First-principles data

compound; system; theory; remark; result
one Rh atom on free-standing monolayer 1H-WS2 with one S vacancy in the upper face; where it lands from above, in a periodic sheet of 80 atoms; r2SCAN+rVV10; -; "highest filled level relative to the vacuum (on the atom's side) -5.52 eV; lowest empty level relative to the vacuum (on the atom's side) -4.95 eV"
a-HfO₂ with a surface OH coverage of 6.7 per nm²; "reaction O-H* + Hf(MeCp)2Me(OMe) → O-Hf(MeCp)2Me* + MeOH (Hf(MeCp)2Me(OMe) = methoxo(methyl)bis(methylcyclopentadienyl)hafnium) at a full inhibitor layer of bis(dimethylamino)dimethylsilane (bound by SiMe2(NMe2)2 + H* → SiC4H12N* + C2H7N; 1.7 per nm²), in-plane cell area 1.19 nm²"; ωB97M-V//r2SCAN+rVV10; "not checked against measurements; a surface atom is drawn up, over an unknown barrier; from a constrained structure, not a true saddle; one patch of a glass that a learned potential made"; "transition-state energy (relative to the separated reactants) 0.95 eV; activation barrier (from the adsorbed state) 1.81 eV; shift of the transition-state energy by the inhibitor (inhibited less uninhibited surface, each at its best site) 1.70 eV"
amorphous In-Zn oxide (In:Zn = 1:3); "O atom (bonded to 1 In and 3 Zn; 1.91 Å from the defect) at interstitial H (charge -1; as a hydroxyl; nearest metals Zn at 2.4 Å, Zn at 2.5 Å, Zn at 2.6 Å, Zn at 2.6 Å and Zn at 2.7 Å)"; HSE06 on r2SCAN geometries; "such values missed their lab check; a learned potential made the glass; it may ionize in a larger cell; metals trap two of the electrons, and in HSE06 such forms are almost never as stable as charge +1"; quadrupole coupling C_Q of ¹⁷O 2.08 MHz
low-density a-InGaZnO₄ model with ρ = 5.53 g·cm⁻³; Zn atom (bonded to 4 O at 1.94 to 2.04 Å) (the 3rd highest in coupling of 3 such), defect-free, melt-quenched sample 1; r2SCAN with semicore states; "such values missed their lab check; a learned potential made the glass"; quadrupole coupling C_Q of ⁶⁷Zn -24.3 MHz